First-principles data

formula	system	theory	Al-N distance (bond to the leaving group) [Å]	Al-Cl distance (new bond) [Å]	angle between the new bond and the bond to the leaving group [degrees]
intermediate species in Al–N bond rupture via HCl attack on Al(OH)F(H2O)-NHAl(OH)2(H2O) (a molecular model of AlN) in aqueous medium	3 further explicit waters, etchant at 1 mol/L, its parts already together, a path on which the metal first binds the new group; at this point: with the bond whole and a new group other than water on the metal	B3LYP-D4/C-PCM	1.999	2.351	92